Simulation summary

compound	case	theory	remark	minimum adsorbate–surface F–Si distance [Å]
atomic F adsorbed on Ru/Si-terminated CsCl-type RuSi(110) precovered with 14.4 Si per nm²	0.97 nm² cell	rev-vdW-DF2	the surface itself rearranges	1.63